Computed values

Calculations on an O atom (bonded to 1 In and 2 Ga; 3.49 Å from the defect) at two interstitial H from a split H2 (charge 0; as one H on metal and a hydroxyl; the metals nearest to either H are Zn at 1.6 Å, Zn at 2.5 Å, In at 2.6 Å, In at 2.6 Å and In at 2.8 Å) in a-InGaZnO (In:Ga:Zn = 1:1:2) with HSE06 on r2SCAN geometries (remark: such values missed their lab check; a learned potential made the glass) yield a ¹⁷O QCC (C_Q) of 6.56 MHz.

Calculations on an O atom (bonded to 2 Ga and 2 Zn at 1.88 to 2.28 Å) in a-InGaZnO (In:Ga:Zn = 1:3:6) (pristine, quenched model 6) with r2SCAN with semicore states (remark: such values missed their lab check; a learned potential made the glass) yield a ¹⁷O QCC (C_Q) of -2.70 MHz.

Calculations on an O atom (bonded to 2 Ga and 1 Zn; 3.87 Å from the defect) at an O vacancy holding one H (charge -1; as H on metal; the missing O was bonded to 2 Ga and 2 Zn; nearest metals Ga at 1.1 Å, Ga at 1.7 Å, Zn at 2.3 Å, Zn at 2.4 Å and Zn at 3.5 Å) in amorphous GaZnO_x (Ga/Zn = 1/1) with HSE06 on r2SCAN geometries (remark: such values missed their lab check; a learned potential made the glass; metals trap two of the electrons) yield a ¹⁷O QCC (C_Q) of 5.42 MHz.

With LAK on r2SCAN geometries, we obtain for an O atom (bonded to 2 In and 1 Ga; 3.25 Å from the defect) at an O vacancy (charge 0; the missing O was bonded to 3 In; nearest metals In at 1.6 Å, In at 1.9 Å, In at 2.3 Å, In at 3.3 Å and In at 3.5 Å) in amorphous InGaO_x (In/Ga = 2/1) (remark: such values missed their lab check; a learned potential made the glass) a ¹⁷O QCC (C_Q) of 4.52 MHz.

Calculations on an O atom (bonded to 2 In and 2 Ga; 3.22 Å from the defect) at an O vacancy holding two H (charge 0; as two H on metals; the missing O was bonded to 1 In and 2 Ga; nearest metals Ga at 2.1 Å, In at 2.1 Å, Ga at 2.4 Å, Ga at 3.2 Å and In at 3.7 Å) in a-InGaZnO (In:Ga:Zn = 3:2:1) with r2SCAN (remark: such values missed their lab check; a learned potential made the glass) yield a ¹⁷O QCC (C_Q) of 3.52 MHz and an EFG asymmetry parameter η of 0.66.

With LAK on r2SCAN geometries, we obtain for an O atom (bonded to 2 Ga and 1 Zn at 1.83 to 1.93 Å) in amorphous In-Ga-Zn oxide (In:Ga:Zn = 1:2:1) (defect-free, quenched sample 7) (remark: such values missed their lab check; a learned potential made the glass) a ¹⁷O QCC (C_Q) of 5.24 MHz.

Calculations on an O atom (bonded to 4 Zn; 2.76 Å from the defect) at interstitial H (charge -1; as a hydroxyl; nearest metals Zn at 2.4 Å, Zn at 2.4 Å, In at 2.6 Å, Zn at 2.7 Å and In at 2.9 Å) in amorphous In-Zn oxide (In:Zn = 1:5) with LAK on r2SCAN geometries (remark: such values missed their lab check; a learned potential made the glass; it may ionize in a larger cell; metals trap two of the electrons, and in HSE06 such forms are almost never as stable as charge +1) yield a ¹⁷O QCC (C_Q) of 2.63 MHz.

Calculations on an O atom (bonded to 1 In, 1 Ga and 2 Zn at 1.85 to 2.23 Å) in amorphous InGaZnO4 quenched at 3 K/ps (pristine, quenched model 6) with LAK on r2SCAN geometries (remark: such values missed their lab check; a learned potential made the glass) yield a ¹⁷O QCC (C_Q) of -2.19 MHz.

With r2SCAN, we obtain for an O atom (bonded to 3 In; 1.61 Å from the defect) at interstitial H (charge +1; as a hydroxyl; nearest metals In at 2.6 Å, In at 2.7 Å, In at 2.8 Å, In at 2.9 Å and In at 3.0 Å) in amorphous InZnO_x (In/Zn = 2/1) (remark: such values missed their lab check; a learned potential made the glass) a ¹⁷O QCC (C_Q) of -4.63 MHz and an EFG asymmetry parameter η of 0.65.

Calculations on an O atom (bonded to 1 In, 1 Ga and 2 Zn; 3.72 Å from the defect) at interstitial H (charge -1; as H on metal; nearest metals Zn at 1.6 Å, In at 2.0 Å, Zn at 2.4 Å, Zn at 2.6 Å and Zn at 3.2 Å) in a-InGaZnO (In:Ga:Zn = 5:1:6) with r2SCAN (remark: such values missed their lab check; a learned potential made the glass; usually not the lowest form at this charge; includes a lasting rearrangement of the glass) yield a ¹⁷O QCC (C_Q) of 1.66 MHz and an EFG asymmetry parameter η of 0.55.

Calculations on an O atom (bonded to 2 In and 1 Ga; 3.22 Å from the defect) at interstitial H (charge -1; as H on metal; nearest metals Ga at 1.7 Å, Zn at 1.8 Å, Ga at 2.7 Å, Ga at 3.1 Å and In at 3.2 Å) in a-InGaZnO (In:Ga:Zn = 2:3:1) with LAK on r2SCAN geometries (remark: such values missed their lab check; a learned potential made the glass; usually not the lowest form at this charge) yield a ¹⁷O QCC (C_Q) of 3.79 MHz.

Calculations on an O atom (bonded to 3 Ga at 1.84 to 2.18 Å) in amorphous form of Ga2O3 (pristine, quenched model 8) with r2SCAN with semicore states (remark: such values missed their lab check; a learned potential made the glass) yield a ¹⁷O QCC (C_Q) of 5.53 MHz.

With r2SCAN, we obtain for an O atom (bonded to 2 Ga and 1 Zn; to 2 Ga without the defect; 3.55 Å from the defect) at an O vacancy holding one H (charge +1; as H on metal; the missing O was bonded to 2 Ga and 1 Zn; nearest metals Ga at 1.7 Å, Zn at 3.0 Å, Ga at 3.0 Å, Ga at 3.2 Å and Ga at 3.5 Å) in amorphous Ga-Zn oxide (Ga:Zn = 2:1) (remark: such values missed their lab check; a learned potential made the glass; includes a lasting rearrangement of the glass) a ¹⁷O QCC (C_Q) of 5.97 MHz and an EFG asymmetry parameter η of 0.40.

With LAK on r2SCAN geometries, we obtain for an O atom (bonded to 3 In and 1 Zn at 1.90 to 2.47 Å) in a-InGaZnO (In:Ga:Zn = 1:3:2) (pristine, quenched model 6) (remark: such values missed their lab check; a learned potential made the glass) a ¹⁷O QCC (C_Q) of -2.14 MHz.

With r2SCAN, we obtain for an O atom (bonded to 4 In; 3.30 Å from the defect) at an O vacancy holding one H (charge -1; as H on metal; the missing O was bonded to 1 In, 1 Ga and 1 Zn; nearest metals Ga at 1.8 Å, Zn at 1.9 Å, Zn at 2.5 Å, In at 2.7 Å and Ga at 3.6 Å) in a-InGaZnO (In:Ga:Zn = 2:1:2) (remark: such values missed their lab check; a learned potential made the glass; it may ionize in a larger cell; metals trap two of the electrons, and in HSE06 such forms are almost never as stable as charge +1) a ¹⁷O QCC (C_Q) of -2.49 MHz and an EFG asymmetry parameter η of 0.45.

Calculations on an O atom (bonded to 4 Zn at 1.94 to 1.97 Å) in amorphous GaZnO_x (Ga/Zn = 1/5) (pristine, quenched model 3) with LAK on r2SCAN geometries (remark: such values missed their lab check; a learned potential made the glass) yield a ¹⁷O QCC (C_Q) of 1.67 MHz.